Calculated properties

At the HSE06 hybrid DFT level, NiAs-type MgTe in P6₃/mmc, #194 (+4.5% biaxial strain in (0001), no Poisson relaxation) shows a conduction-band effective mass of 0.27 m0. At the DFT (PBEsol) level, Cu₆S₄Se₃TeV₂ in Cm, #8 (+1% biaxial strain in (001), no Poisson relaxation) (remark: doubtful) shows a conduction-band effective mass of 1.46 m0. At the r2SCAN meta-GGA level, Hg₂Te₃Zn in Cmc2₁, #36 (remark: doubtful: the gap is so narrow that the bands may be inverted) shows a conduction-band effective mass of 0.02 m0. According to r2SCAN+D3(BJ), CS₂ in Pbcn, #60 (at 2 GPa) has a conduction-band effective mass of 1.02 m0. According to DFT (PBEsol), Cd₂HgPb₂Se₅ in Cm, #8 has a conduction-band effective mass of 0.27 m0. At the DFT (PBEsol) level, cubic perovskite AgO₃Ta (lattice parameters set to KTaO₃ values) shows a conduction-band effective mass of 0.32 m0. At the r2SCAN meta-GGA level, Tl4SiGeS10 in P1 (on the lattice of In4SiGeS10) shows a conduction-band effective mass of 0.27 m0. At the DFT (PBEsol) level, ordered Cd₀.₂₅Zn₀.₇₅O in R3̄m, #166 (biaxially strained by -2% in the (0001) plane) (remark: doubtful: the gap is so narrow that the bands may be inverted) shows a conduction-band effective mass of 0.16 m0.